Simulation summary

| Crystal | Symmetry | System | Functional | Remark | Result |
|---|---|---|---|---|---|
| Ba2DySbO6 | Fm-3m | O vacancy | r²SCAN with HSE06 band edges | further charges may be stable | zero-phonon line (ZPL) for electron capture at q = +1 2.98 eV; relaxation energy for electron capture in charge state +1 1.25 eV; average phonon energy ⟨ħω⟩ for electron trapping at a defect of charge +1 56 meV; lower bound on the Huang–Rhys factor S for electron capture in charge state +1 22.4; classical barrier height Eb for radiationless electron capture at defect charge +1 0.60 eV; vertical emission energy for radiative electron capture by the +1 state 1.73 eV |
| BaMg5As4 | P-3m1 | As vacancy (VAs), 2d (1/3, 2/3, z) with z = 0.39 | DD-RSH-CAM | further charges may be stable | (3+/2+) thermodynamic transition level above the valence band edge 0.18 eV; (3+/2+) thermodynamic transition level below the conduction band edge 1.30 eV; (2+/1+) thermodynamic transition level above the valence band edge 0.37 eV; (2+/1+) thermodynamic transition level below the conduction band edge 1.12 eV; (1+/0) thermodynamic transition level above the valence band edge 1.47 eV; (1+/0) thermodynamic transition level below the conduction band edge 0.02 eV |
| TiNb3N4 | Pm-3m | (211) face, outermost layer a half-occupied layer of Nb2N2, subsurface TiNbN2 | DFT (r2SCAN) | - | mean in-plane tensile surface stress 0.1 N/m |
| Fr3Lu(PO4)2 | P-3m1 | O vacancy (VO), 2d (1/3, 2/3, z) with z = 0.87 | hybrid DFT (HSE06) | further charges may be stable | (2+/1+) thermodynamic transition level above the valence band edge 1.71 eV; (2+/1+) thermodynamic transition level below the conduction band edge 4.37 eV; (1+/0) thermodynamic transition level above the valence band edge 2.81 eV; (1+/0) thermodynamic transition level below the conduction band edge 3.27 eV |
| beta-Ga2O3 | C2/m | substitutional Au on the Ga site (AuGa), atomic position 4i: 0.34, 0, 0.19 | r²SCAN with HSE06 band edges | - | emission FWHM at 300 K for hole capture in charge state 0 0.59 eV |
| wurtzite ZnO | P6_3mc | Ge_i migration, 4+ charge state | DFT (r2SCAN) | In r2SCAN a form with the displaced host atom further from the guest, or the host further rearranged, lies up to 0.5 eV below the lowest compact form | migration barrier in the (0 0 1) plane 1.57 eV; 3D migration energy Em (upper bound) 1.68 eV |
| CrNi2Ir | I-4m2 | (001) face, outermost layer CrNi, subsurface NiIr | DFT (r2SCAN) | - | work function φ 4.58 eV |
| Li5La5Si4N12 | P-4b2 | substitutional Zr on the La site (ZrLa), Wyckoff position 2d (0, 0.5, 0.5) | r²SCAN with HSE06 band edges | further charges may be stable | no-phonon line energy for hole trapping by the defect in charge state 0 3.20 eV; structural relaxation energy after a defect of charge 0 captures a hole 1.25 eV; mean energy of the phonons coupled to hole capture by a centre of charge 0 41 meV; lower bound on the HR factor for hole capture at charge 0 30.4; ΔEb (classical, nonradiative hole capture, q = 0) 0.76 eV; peak emission energy Eem for hole capture at charge 0 (if radiative) 1.95 eV |
| Li8Ta2O9 | P-1 | interstitial Li | r²SCAN with HSE06 band edges | further charges may be stable | (1+/0) thermodynamic transition level above the valence band edge 4.82 eV; (1+/0) thermodynamic transition level below the conduction band edge 0.74 eV |
| Sr3MoN4 | C2/c | (110) face, outermost layer a half-occupied layer of N, subsurface N, from the bulk band edges | DFT (r2SCAN) | - | VBM depth below vacuum 4.55 eV |
| wurtzite InSb | P63mc | Sn on Sb's site, in the growth that favours it most | r²SCAN+rVV10 with HSE06 band edges | - | defect formation enthalpy with the Fermi energy at midgap 0.39 eV |
| MgSn2O3 | Pnma | (001) surface, ending in O over MgSn, from the bulk band edges | DFT (r2SCAN) | - | conduction band minimum below the vacuum level 3.09 eV |
| NbCo2B | P2_1/c | neutral Co vacancy (VCo), Wyckoff position 4e at (0.28, 0.56, 0.85), Co-rich limit | DFT (r2SCAN) | - | energy of formation 2.01 eV |
| InGa2Sb3 | Cc | substitutional Si on the Ga site (SiGa), 4a site (0.0, 0.42, -0.0), most favorable growth conditions for the defect | r²SCAN+rVV10 with HSE06 band edges | - | defect formation enthalpy with the Fermi energy at midgap 0.69 eV |
| PdTaF6 | C2/m | - | r²SCAN+rVV10 | - | interlayer distance in the bulk crystal 3.62 Å; min. interlayer contact length 2.81 Å |
| P2N6H10S | P2_1/c | H vacancy (VH), 4e Wyckoff site, (x, y, z) = (0.47, 0.23, 0.7) | hybrid DFT (HSE06) | - | (1+/1-) thermodynamic transition level above the valence band edge 1.59 eV; (1+/1-) thermodynamic transition level below the conduction band edge 4.06 eV |
| SrCu2S2 | Pnma | (210) face, outermost layer Cu, subsurface Cu and Sr | DFT (r2SCAN) | - | mean in-plane tensile surface stress 0.5 N/m |
| InPO4 | Pnma | neutral P vacancy (VP), P-rich chemical potentials | DFT (r2SCAN) | - | energy of formation 12.94 eV |
| SrLaGa3O7 | Cmm2 | substitutional Si on the Ga site (SiGa), 4d site at (0.14, 0, 0.48), at the chemical potential limit giving the lowest defect formation energy | r²SCAN with HSE06 band edges | further charges may be stable | energy of formation for net charge +1 with the electron chemical potential at the VBM -3.48 eV; energy of formation for net charge -1 with the electron chemical potential at the VBM 5.79 eV |
| SrLaInO4 | Pca2_1 | O vacancy (VO), Wyck. 4a, frac. coords. 0.03 0.46 0.78 | r²SCAN with HSE06 band edges | further charges may be stable | (2+/1+) thermodynamic transition level above the valence band edge 2.46 eV; (2+/1+) thermodynamic transition level below the conduction band edge 1.85 eV; (1+/0) thermodynamic transition level above the valence band edge 2.70 eV; (1+/0) thermodynamic transition level below the conduction band edge 1.61 eV |
| InGaZnO4 | P2/m | defect pair of substitutional W on the In site and substitutional Sn on the Ga site (WIn–SnGa), atomically ordered alloy | DFT (r2SCAN) | Sn_Ga–W_In(+4) can rearrange into a lower defect; Sn_Ga–W_In(+4) may not be converged; W_In(+3) may not be converged | pairing energy for (Sn_Ga–W_In)^4+ formed from Sn_Ga^1+ + W_In^3+ (isolated defects minus complex) -0.76 eV |
| LaYbSe3 | Cmcm | (011) face, outermost layer Se, subsurface Se, Se and La2Yb2 | r²SCAN+rVV10 | - | perpendicular relaxation of the outermost selenium atoms away from the slab's central plane -0.24 Å |
| BaLaO | P4/nmm | (101) face, outermost layer La, subsurface O | r²SCAN+rVV10 | - | perpendicular relaxation of the outermost lanthanum atoms away from the slab's central plane -0.12 Å |
| AgCdAlTe3 | Cm | Te vacancy (VTe), Wyck. 2a, frac. coords. 0.5 0 0.26 | r²SCAN+rVV10 with HSE06 band edges | - | no-phonon line energy for hole trapping by the defect in charge state -1 0.76 eV; structural relaxation energy after a defect of charge -1 captures a hole 0.15 eV; mean energy of the phonons coupled to hole capture by a centre of charge -1 22 meV; ΔEb (classical, nonradiative hole capture, q = -1) 0.64 eV; peak emission energy Eem for hole capture at charge -1 (if radiative) 0.61 eV; emission FWHM at 300 K for hole capture in charge state -1 0.21 eV |